Calculations on an O vacancy near the interface of monoclinic ZrO2(001) on amorphous SiO2 (4.9 Å into the amorphous SiO2 from interface 1, at a site bonded to 2 Si) with DFT-r2SCAN (remark: one site in one model; the same calculation in HSE06 missed its lab check) yield a transition level above valence band of monoclinic ZrO2 (+2/0) of 0.89 eV.